Simulation summary

crystal  symmetry  theory  result
LaNbO4  I4_1/amd  r2SCAN  hole mass (in the ab plane) 1.9 m_e; hole mass (along c) 3.1 m_e
C12H9Cl2CuN3S  Cc  r²SCAN+rVV10  hole mass (at 10° from c) 2.4 m_e; hole mass (at 10° from the normal to the bc plane) 4.6 m_e; hole mass (along b) 28 m_e
Cu2FeSbO6  P1  r²SCAN+U  hole mass (at 19° from [011]) 2.2 m_e; hole mass (at 27° from [1−10]) 8.9 m_e; hole mass (at 15° from [11−1]) 17 m_e
C9H12N2O6  P1  r²SCAN+rVV10  hole mass (at 6° from a) 9.6 m_e; hole mass (at 9° from the normal to the ac plane) 21 m_e
SrYCuTeS2  Cmcm  r²SCAN+rVV10  hole mass (along a) 0.22 m_e; hole mass (along c) 1.1 m_e
ScNbIr2Bi2  Pmn2_1  r2SCAN  hole mass (along a) 0.24 m_e; hole mass (along c) 0.75 m_e
CsAsH  C2/m  r²SCAN+rVV10  hole mass (along b) 0.36 m_e; hole mass (at 22° from the normal to the ab plane) 0.65 m_e; hole mass (along [10−1]) 1.3 m_e
MgVP2O7  P-1  r²SCAN+U  hole mass (at 22° from [11−1]) 21 m_e; hole mass (at 23° from [1−1−1]) 27 m_e